compound, symmetry, theory, result
BaRh4As12, No. 204, r²SCAN, "electrons per atom (filled shells, As 4p) 3.4; band centre from the Fermi level (filled shells, As 4p) -4.52 eV"
Er2O2Se (erbium oxyselenide), No. 164, r²SCAN, "electrons per atom (filled shells, Er 5d) 1.3; band centre from the valence band top (filled shells, Er 5d) -3.64 eV; electrons per atom (filled shells, O 2p) 4.9; band centre from the valence band top (filled shells, O 2p) -3.64 eV; electrons per atom (filled shells, Se 4p) 4.7; band centre from the valence band top (filled shells, Se 4p) -1.98 eV"